tetragonal Mg4HfZn5 in P4/mmm was studied in r²SCAN, where its unscreened plasma energy of free electrons equals 5.44 eV, its least unscreened plasma energy over polarisations equals 4.36 eV, its lowest plasmon equals 13.43 eV, its plasmonic quality −ε1/ε2 at 633 nm equals 0.85, its sunlight absorbed by an opaque piece equals 23 % and its daylight through a 10 nm film equals 18 %.
Within HSE06, K2TlUBr6 in C2/m is found to have a sizes of the largest moments within atomic spheres (U) of 2.78 μB.